AlB2N3 in P3m1 was studied in DFT-HSE06, where its calculated band gap E_g equals 4.90 eV. ordered Hf0.5Ti0.5SiO4 in I-4m2 was studied in HSEsol, where its calculated band gap E_g equals 4.05 eV. CdSnO2 in P4mm was studied in DFT (LDA), where its calculated band gap E_g equals 0.40 eV. Within WC, Zr2HfGeO8 in Cm (in the unit cell of Zr2TiGeO8) is found to have a calculated band gap E_g of 3.80 eV.